Calculated properties

Calculations on an aluminum substitutional on silicon (site 3 of 5) in C2 Ge3 Si5 (Cm) (1 in 15) with GFN1-xTB (tight binding) yield a DOS near EF (about ±0.4 eV) of 0.133 states/eV per atom.
With r2SCAN+D3(BJ), we obtain for Mo2 S3 Se1 (Cm) an average interlayer spacing of 6.235 angstrom.
With optB88-vdW, we obtain for a nanosheet of S1 Se1 Sn1 (P3m1) (1 layer) (remark: doubtful) an electron affinity χ of 5.69 eV.
With PBE, we obtain for Nb substituting for Hf in HfOs (R-3m) (under +2% of biaxial strain in the (111) plane, 1 in 16) a substitutional energy of 1.15 eV.